First-principles data

Q: What does GAM give for In4BP4Sb [Imm2, no. 44]?
A: The theoretical band gap is 0.0 eV.